formula & space group & functional & electron effective mass m* [mₑ] \\
\hline
ordered Ge₀.₅Sn₀.₅S₀.₇₅Te₀.₂₅ & Amm2 & r²SCAN+rVV10 & 0.29 \\